{"compound": "P at the bcc W Σ5 (310)[001] symmetric tilt GB", "system": "replacing W at the most compressed boundary site, coverage of one solute atom per 0.79 nm²", "method": "DFT-r2SCAN", "remark": "this method missed its lab check", "dopant or impurity segregation energy, bulk W substitutional site as zero (negative if trapped) [eV]": -0.25}
{"compound": "Zn-segregated W(001)/TiN(001) coincidence interface", "system": "Γ = 1/0.80 atoms/nm², 8:9 interface supercell, twisted by 45°, TiN lattice strained -0.2% and -0.2%", "method": "DFT-r2SCAN", "remark": "not checked against measurements; an idealized interface, with no sites tried inside the TiN", "segregation energy at the most stable site, relative to a substitutional site in bulk W (negative = favorable segregation) [eV]": -1.86}